Calculations on a surface Si atom (bonded to 4 Ni and Si, and to N of the adsorbate; 0.2 Å above the adsorbate-free surface's top heavy atom) beside reacted SiMe3(NHSiMe3) (split into C3H9Si (on Si) and C3H10NSi (on Si)) on bare (010) surface of NiSi (space group Pnma, b < a and b < c) (coverage 0.44 per nm²) with r²SCAN on r²SCAN+rVV10 geometries (remark: the thin slab distorts; the surface is metastable, as it has a lower form; other products may be lower) yield a ground-state partial charge on Si from Bader analysis of 1.07 e and a final-state Bader charge of Si, including the core-hole charge of 0.38 e.